Computed values

compound	system	method	remark	core-level Ti 2p3/2 binding energy (from the Fermi level, calibrated to one measured line) [eV]
clean TiN(100) surface	surface Ti atom (bonded to 5 N, and to O of the adsorbate; 0.1 Å below the adsorbate-free surface's top heavy atom; one of 2 alike) beside the adsorbed product of the step Ru(dmbd)(CO)3 → Ru(dmbd)(CO)2* + CO* (dmbd = 2,3-dimethylbutadiene), coverage 0.86 × 10¹⁴ cm⁻²	PBEsol ΔSCF on r2SCAN+rVV10 geometries	its lab check passed, but had no case like this; its calibration, in a metal, may not carry over; the product may have lower forms	454.92
bare (001) surface of C54-TiSi2	surface Ti atom (bonded to 7 Si, and to Cl of the adsorbate; 0.1 Å above the adsorbate-free surface's top heavy atom) beside reacted AlCl3 (inserted into a surface bond), coverage 0.64 × 10¹⁴ cm⁻²	RPBE ΔSCF on r2SCAN+rVV10 geometries	its lab check passed, but had no case like this; the thin slab distorts; the surface is metastable, as it has a lower form; its calibration, in a metal, may not carry over; other products may be lower	454.01